Calculated properties

[PBEsol] a-SiO₂ surface at a coverage of 4.1 OH/nm², band of the N-C stretch of CH3 bonded to N (mixed with the N-C stretch of CH2 bonded to C and N; one mode per cell) at the reacting site after the step O-H* + (O)2Hf(NEtMe)2* → (O)3Hf(NEtMe)* + HNEtMe (earlier: Hf(NEtMe)4 binds at O-H and loses NEtMe as HNEtMe, then the grafted group loses NEtMe as HNEtMe to another O-H), supercell cross-section 1.5 nm² (remark: not checked against measurements; one small patch, and a learned potential made the glass; the product may have lower forms): infrared intensity (per cell, field normal to the surface) = 0.8 km/mol
[PBEsol] H/Si(100)-(2×1) at 1 ML coverage (one H on each dimerized Si), band of the twist of CH2 bonded to C and N (one mode per cell) at the reacting site after the step Si-H* + Hf(NEtMe)4 → Si-NEtMe* + HfH(NEtMe)3, supercell cross-section 1.2 nm² (remark: not checked against measurements; the product may have lower forms): infrared intensity (per cell, field normal to the surface) = 1.1 km/mol
[rev-vdW-DF2] bare Rh(111), band of the rock of CH3 bonded to N (the 3rd highest in wavenumber of 3 such; one mode per cell) at the reacting site after the step SiMe3(NMe2) → SiMe3* + NMe2*, 1.0 nm² cell (remark: not checked against measurements; the product may have lower forms): infrared intensity (per cell, field normal to the surface) = 0.0 km/mol
[r²SCAN+rVV10] bare ruthenium (0001) substrate, band of the torsion of CH3 bonded to two Ru (one mode per cell) at the reacting site after the step AlMe3 → AlMe2* + Me*, supercell cross-section 1.0 nm² (remark: not checked against measurements; the product may have lower forms): infrared intensity (per cell, field normal to the surface) = 0.1 km/mol
[r²SCAN+rVV10] bare Mo(110), band of the rock of CH3 bonded to C (mixed with the symmetric N-C stretch of CH bonded to two C and N; the 5th highest in wavenumber of 8 such; one mode per cell) at the reacting site after the step SiH3(NiPr2) → SiH3* + NiPr2*, 1.1 nm² cell (remark: not checked against measurements; the product may have lower forms): infrared intensity (per cell, field normal to the surface) = 1.7 km/mol
[PBEsol] a-InGaZnO₄ surface at a coverage of 6.9 OH/nm², band of the bend of OH bonded to two Zn (the lower in wavenumber of 2 such; one mode per cell) at the reacting site after the step O-H* + HfCl4 → O-HfCl3* + HCl, supercell cross-section 1.2 nm² (remark: not checked against measurements; one small patch, and a learned potential made the glass; the product may have lower forms): infrared intensity (per cell, field normal to the surface) = 0.0 km/mol
[rev-vdW-DF2] hydroxylated m-HfO₂(1̄11) (2.3 terminal OH and 2.3 μ-OH per nm²), band of the scissor of CH2 bonded to C and Si (one mode per cell) at the reacting site after the step O-H* + Si(nPr)Cl3 → O-Si(nPr)Cl2* + HCl, supercell cross-section 1.3 nm² (remark: not checked against measurements; the product may have lower forms): infrared intensity (per cell, field normal to the surface) = 1.3 km/mol
[rev-vdW-DF2] 2×1-reconstructed (100) face of germanium with each row consisting of identically oriented OH–Ge–Ge–H dimers, band of the Ge-O stretch of OH bonded to Ge (2 modes per cell) at the reacting site after the step O-H* + Hf(NEtMe)4 → O-Hf(NEtMe)3* + HNEtMe, supercell cross-section 1.3 nm² (remark: not checked against measurements; the product may have lower forms): infrared intensity (per cell, field normal to the surface) = 22 km/mol
[rev-vdW-DF2] bare Cu(111), band of the antisymmetric deformation of CH3 bonded to Si (mixed with the antisymmetric deformation of CH3 bonded to N; umbrella of CH3 bonded to N; 7 modes per cell) at the reacting site after the step SiMe3(NMe2) → SiMe3* + NMe2*, 0.9 nm² cell (remark: not checked against measurements; the product may have lower forms): infrared intensity (per cell, field normal to the surface) = 0.7 km/mol
[PBEsol] bare α-Al2O3(0001), band of the symmetric C-H stretch of CH3 bonded to Si (2 modes per cell) at the reacting site after the step SiMe3Cl → SiMe3* + Cl*, 1.4 nm² cell (remark: not checked against measurements; other bonds also changed, which the equation doesn't show; the product may have lower forms): infrared intensity (per cell, field normal to the surface) = 4.0 km/mol
[r²SCAN+rVV10] H-covered 3C-SiC(001)-2×1, band of the Si-H stretch of SiH bonded to two C and Si (one mode per cell) at the reacting site after the step CH3(g) + H* → CH4(g) (at a surface Si atom), supercell cross-section 1.5 nm² (remark: not checked against measurements; the product may have lower forms): infrared intensity (per cell, field normal to the surface) = 12 km/mol
[PBEsol] W(110)-(2×1)-O with O in threefold hollows at half-monolayer coverage, band of the rock of CH3 bonded to Si (the highest in wavenumber of 3 such; 3 modes per cell) at the reacting site after the step SiMe3(NMe2) → SiMe3* + NMe2*, supercell cross-section 1.1 nm² (remark: not checked against measurements; the product may have lower forms): infrared intensity (per cell, field normal to the surface) = 55 km/mol